Computed values

We ran DFT-PBEsol on Ga4AlP5 in I-4m2 (remark: doubtful) and found that its mean electron effective mass is 0.36 m_e.
We ran DFT (LDA) on PZT 50/50 in Amm2 (+2% [100] uniaxial strain) (remark: doubtful) and found that its mean electron effective mass is 0.45 m_e.
When W3MoSe4Te4 in Pmm2 is calculated with DFT-r2SCAN, the mean electron effective mass is 0.59 m_e.
We ran DFT-PBE on zirconium titanate in I4_1/amd ((100) in-plane biaxial strain of +0.5%) and found that its mean electron effective mass is 1.25 m_e.
We ran r²SCAN+D3(BJ)-ATM on Ba3Ti2SnO9 in Cmmm (-1.2% [100] uniaxial strain) (remark: doubtful) and found that its mean electron effective mass is 1.55 m_e.
We ran rev-vdW-DF2 on hafnium titanate in C2/m ((001) in-plane biaxial strain of -0.8%) and found that its mean electron effective mass is 0.82 m_e.
We ran mBJ on PbSc2B2O7 in R32 (remark: doubtful) and found that its mean electron effective mass is 4.83 m_e.
When InAl3P2As2 in Pmm2 is calculated with DFT-PBEsol, the mean electron effective mass is 0.29 m_e.
We ran PBEsol+U on HfZr2TiO8 in P-42m (remark: doubtful) and found that its mean electron effective mass is 2.71 m_e.
When Bi2CrO6 in I-42m is calculated with RPBE (remark: doubtful), the mean electron effective mass is 1.46 m_e.
We ran DFT-PBEsol on Ga2Al3BN6 in P3m1 and found that its mean electron effective mass is 0.28 m_e.
When LaLuAl2O6 in I-42m is calculated with DFT-PBEsol, the mean electron effective mass is 0.71 m_e.
We ran r²SCAN+D3(BJ) on W2Mo2S7Se in Pm ((001) in-plane biaxial strain of -0.8%) (remark: doubtful) and found that its mean electron effective mass is 0.71 m_e.
When TeMoO6 in P4/mbm (at p = 10 GPa) is calculated with DFT-PBEsol (remark: doubtful), the mean electron effective mass is 0.16 m_e.
We ran revPBE on Y3BiO4Se2 in Amm2 ((010) in-plane biaxial strain of +0.5%) and found that its mean electron effective mass is 0.94 m_e.
We ran r²SCAN+rVV10 on alpha-GeSe in Pnma (-0.75% uniaxial strain along [001]) and found that its mean electron effective mass is 0.25 m_e.
When AlB7N8 in Fmm2 (at p = 0.5 GPa) is calculated with GFN1-xTB (tight binding) (remark: doubtful), the mean electron effective mass is 1.27 m_e.
When ScBiAl2O6 in R3 (+1.6% [0001] uniaxial strain) is calculated with mBJ, the mean electron effective mass is 0.80 m_e.
We ran PBE+D4 on Cs2LiSbI6 in Fm-3m ((001) in-plane biaxial strain of -1.5%) and found that its mean electron effective mass is 0.33 m_e.
We ran DFT-r2SCAN on GeCO4 in F-43m and found that its mean electron effective mass is 0.54 m_e.
We ran DFT-PBEsol on InGaAl2N4 in P3m1 and found that its mean electron effective mass is 0.22 m_e.
We ran DFT-PBE on tantala in Pmmn ((100) in-plane biaxial strain of -0.75%) and found that its mean electron effective mass is 0.42 m_e.
We ran DFT-PBE on YAH (yttrium orthoaluminate) and found that its mean electron effective mass is 0.40 m_e.
We ran DFT-r2SCAN on MgSnO2 in P4mm and found that its mean electron effective mass is 1.22 m_e.